PBE run on KLiTa₂O₆ (potassium lithium tantalum oxide) in R3, uniaxial strain ∥ [0001]: +2% finished: m_e* = 0.73 m_e